{"compound": "ZnTe", "space_group": "P6₄22, hexagonal", "method": "WC", "softest optical mode frequency at q = 0 (negative if unstable) [1/cm]": 34.36}
{"compound": "α-Mg₂C₃", "method": "MACE-MPA-0+D3(BJ) (machine-learned potential)", "cell volume per atom [Å3/atom]": 12.5}
{"compound": "InSbS₃", "space_group": "Cmc2₁, orthorhombic", "method": "rVV10", "calculated minimum vertical band gap [eV]": 1.128}
{"compound": "CdI2-type VI₂", "system": "-3% [11̄00] uniaxial strain", "method": "r²SCAN+D3(BJ)", "magnetization M [Bohr magnetons per atom]": 1.00}
{"compound": "Ag₂ZnGeTe₄", "space_group": "I4̄2m, tetragonal", "method": "DFT-r2SCAN", "density of states N(E) averaged over approximately EF ± 0.4 eV [states/eV per atom]": 0.149, "highest Γ-point phonon frequency of the simulation cell [1/cm]": 221.2}
{"compound": "MgCu2GeTe4", "space_group": "I-42m", "system": "+4.5% biaxial strain in the (001) plane", "method": "DFT-r2SCAN", "cell volume per atom [Å3/atom]": 29.3}
{"compound": "Hf₃SnO₈", "space_group": "I4̄2m, tetragonal", "system": "under biaxial strain of +1.2% in the (001) plane", "method": "mBEEF", "energy relative to the unstrained structure [meV/atom]": 4.850, "average in-plane normal stress (+ tensile, − compressive) [GPa]": 6.413}
{"compound": "Mn₆InGaC₂", "space_group": "Fm3̄m, cubic", "method": "DFT-r2SCAN", "density of states N(E) averaged over approximately EF ± 0.2 eV [states/eV per atom]": 0.423, "spin polarization P close to the Fermi level [%]": -44.59, "highest spin magnetic moment among all atomic sites [μ_B]": 3.197}